{"compound": "AsBaGaRh₂", "space_group": "I4mm, #107", "method": "DFT-r2SCAN", "wavelength of the reflectance dip [nm]": 490, "reflectance at the local minimum of the reflection spectrum [%]": 40}